Computed values

We ran r2SCAN+U on CoMgNiO4 in Imma and found that its site moments (Ni) is 1.05 μB and its site moments (Co) is -0.05 μB.